1. PuSmRb2Te4 (P2/m): r2SCAN+rVV10 (remark: 4f levels left out) energy above hull 0.0 meV/atom, density 5.84 g/cm³, net moment without 4f moments 0.00 μB per formula unit
2. Ba2Pt4Zn3In (P-4m2): r2SCAN interband ε2 (3 eV) 11, interband ε2 (5 eV) 4.5
3. VCeLi2O4 (I-4m2): r2SCAN+U volume 11.0 Å³/atom
4. AgSbAsO6 (C2/c): r2SCAN mean Bader charge (Ag) 1.15 e, mean Bader charge (Sb) 3.05 e, mean Bader charge (As) 2.85 e, mean Bader charge (O) -1.18 e
5. NbVFe2 (P4/mmm): r2SCAN wavelength (dip in reflectance) 490 nm, reflectance (dip in reflectance) 51 %
6. Pd9AuBi2 (P4/mmm): r2SCAN mean Bader charge (Pd) -0.14 e, mean Bader charge (Au) -0.20 e, mean Bader charge (Bi) 0.72 e
7. Rb4OBrCl (Cmcm): r2SCAN+rVV10 shifted to the HSE06 gap refractive index at 589 nm (along a) 1.60, refractive index at 589 nm (along b) 1.69, refractive index at 589 nm (along c) 1.60
8. C22H24O6S2 (P-1): HSE06 calculated band gap 4.43 eV